Simulation summary

formula	symmetry	system	theory	remark	net magnetic moment [μB per atom]
(11-20) nickel trifluoride surface	R-3	d_slab = 7.2 Å	vdW-DF	-	0.25
Pb2FeBiO6	C2/m	(010) surface, 5.7 Å film	r²SCAN+rVV10	not the ground state	0.30
(11-20) GaFeCsF6 surface	P312	d_slab = 8.1 Å	r²SCAN+rVV10	-	0.44
Ru2Co3Ni2	R3m	(11-20) surface, 3.8 Å film	PBEsol	-	0.96
Pu4O4I3Cl	I4mm	-	PBEsol	-	1.67
(001) MnLiF4 surface	P21/c	d_slab = 13.1 Å	HISS	-	0.67
(100) Ni2Co surface	C2/c	d_slab = 8.0 Å	PBEsol	-	1.03
(110) CoU surface	I213	d_slab = 8.8 Å	PBEsol	-	0.22
NiFe2Pt2Si2	Cm	-	HSE06	-	0.95
Rb2TlTb3S6	C2/m	-	HISS	-	1.50
(100) paramontroseite vanadium dioxide surface	Pnma	d_slab = 18.5 Å	r2SCAN	-	0.33
(110) cesium sodium iron chloride double perovskite surface	-	d_slab = 14.5 Å	PBEsol	-	0.50
Ni4MnSi5Ge	Cm	-	PBEsol	-	0.33
Al4InIrNd	P4/mmm	-	PBEsol	-	0.48
Mn2RuSn	F-43m	(110) surface, 6.4 Å film	PBEsol	-	1.62
CoTeBr	Pmmn	sheet, 2 layers	rVV10	-	0.04
MoNbS3Se	Cm	-	TM	-	0.00
TiPd2Zn3	P4mm	(110) surface, 4.5 Å film	r2SCAN	-	0.18
IrZnLa2O6	P21/c	-	HSE12s	-	0.10
(101) Mn4WNb5 surface	P4/mmm	d_slab = 12.0 Å	vdW-DF2	-	0.32
Co3Nb	-	thin film exposing the (0001) face, thickness ≈ 14 Å	HSE06	-	0.67
Rh3CoGa4	P4/mmm	(110) surface, 6.3 Å film	HSE06	-	0.18
Mn4Rh3AuSb4	P-43m	-	PBEsol	-	1.20
Pt2NiCo21	Immm	-	PBEsol	-	1.48
samarium oxyfluoride	Pnma	-	PBEsol	-	1.67
(101) PdPt2Fe3 surface	P4/mmm	d_slab = 10.4 Å	MS-PBEl	-	1.75
(11-20) DyNaSe2 surface	R-3m	d_slab = 4.1 Å	SCAN+rVV10	-	1.25
Li4NpO5	I4/m	-	PBEsol+SOC	-	0.08
TiPrNaO4	P4/nmm	-	HSE06	-	0.29
(100) NiPt2 surface	I4/mmm	d_slab = 8.1 Å	optB86b-vdW	-	0.41
(100) RhFe2Cr surface	I4/mmm	d_slab = 5.4 Å	PBEsol	doubtful	0.62
Ba2Cu2Cr2TeS5	Pm	-	r2SCAN	-	0.50